Calculated properties

formula  space group  case  method  remark  result
Si5GeN8  Pm  +2% biaxial strain in the (001) plane  PET-OMat-S (machine-learned potential)  -  volume 11 Å³/atom
TiWO₅  Pmn2₁  uniaxial [010] strain of +2%, laterally clamped  GGA-PBE  -  mean distance to the nearest neighbour 1.802 Å; shortest distance from O to its first shell of neighbours 1.677 Å; longest distance from O to its first shell of neighbours 2.013 Å
Zr₃Ge₂SiN₈  Pm  -  r²SCAN  -  volume 14 Å³/atom
platinum digermanide  Pnnm  -  GGA-PBE  -  lowest optical phonon at the zone centre (negative if imaginary) 72.40 cm⁻¹
TaSbO₅  P2/m  -  mBJ  -  calculated band gap 2.0 eV
ordered W₀.₂₅Mo₀.₇₅S₀.₇₅Te₁.₂₅  Pm  ε_biax = -1.6% in the (001) plane  rev-vdW-DF2  doubtful  mean electron mass 0.55 m_e
2H-aluminum phosphide  -  -  GGA-PBE  -  energy relative to the zinc blende structure 4.10 meV/atom
TlGaSeTe  Fmmm  -  PET-OMAD-S (machine-learned potential)  -  lowest optical phonon at the zone centre (negative if imaginary) 14.78 cm⁻¹
MgGeO₂I₂  Pmm2  -  SevenNet-0 (machine-learned potential)  doubtful: it includes the strain energy of another functional's geometry  energy of formation -1.3 eV/atom
GaAl₂N₃  Cmc2₁  -2.4% biaxial (001) strain at constant perpendicular cell length  GGA-PBEsol  -  static permittivity 9
ordered In₀.₇₅Ga₀.₂₅Se₀.₇₅S₀.₂₅  -  2D sheet, biaxial strain ε_∥ = +1.5%  GGA-PBEsol  -  calculated band gap 1.3 eV
cesium sodium lanthanum chloride  P4/mmm  P = 8 GPa  MACE-MPA-0 (machine-learned potential)  -  volume 28 Å³/atom
Ag₃Cu₃Sn₂  Pm  -  GGA-PBEsol  -  density of states within about 0.2 eV of the Fermi level 0.271 states/eV per atom
MnPtCo₆  P4/mmm  [001], [100] shear strain component = +1.12%  GGA-PBEsol  not the ground state  mean distance to the nearest neighbour 2.465 Å; shortest distance from Mn to its first shell of neighbours 2.455 Å; longest distance from Mn to its first shell of neighbours 2.513 Å
Rb2V5O13  I4mm  -  PBE+U  -  calculated gap between filled and empty bands at the mesh's k-points, which can be wider than the band gap (0 if under 0.1 eV) 1.59 eV
MnNiZn₂Te₄  Pmm2  ε_biax = +2% in the (001) plane  GGA-PBE  doubtful  longest distance from Zn to its first shell of neighbours 2.697 Å; strain normal to the (001) plane -2.526 %